First-principles data

compound & case & method & remark & result \\
\hline
heavily doped SiGe (F-43m) with 0.926% substitution of Ge by P ([P] = 2.2×10²⁰ cm⁻³) & ordered alloy, periodic array of neutral dopants, at the undoped r2SCAN lattice, no spin-orbit coupling & LAK on r²SCAN geometries & not checked against measurements & Fermi level relative to the conduction band minimum of the undoped host at the same electron concentration with a jellium background 0.103 eV \\
α-cristobalite SiO2(101) with 4.9 single silanols per nm² & intact adsorbed GaF3, coverage 0.61 per nm² & r²SCAN on r²SCAN+rVV10 geometries & - & E_vac(with adsorbate) − E_vac(without adsorbate) 0.48 eV \\
N solutes at the symmetric Σ11 (113)[11̄0] tilt boundary in fcc Ir & 1.17 solute atoms per nm² & r2SCAN & this method missed its lab check & energy change on moving the solute from its most stable bulk Ir site to the most stable segregation site (negative if bound) -0.50 eV \\
Nb/N co-substituted polar orthorhombic HfO₂, Nb at 3.12% of the cation sublattice and N at 1.56% of the anion sublattice & stress-free, one quasi-random Hf31NbO63N cell & r2SCAN & not checked against measurements & one third of the trace of the optical dielectric tensor 4.81 \\